First-principles data

LiPt2Ga4 (P4/mmm) / r²SCAN / bulk modulus: 119 GPa
CdSO4 (Cmcm) / HSE06 / theoretical Eg (direct): 5.34 eV / density ρ: 4.29 g/cc / energy relative to the most stable decomposition products: -79 meV atom⁻¹ [measured: CdSO4 (Pmn21): density 4.692 g/cm³ (293 K)]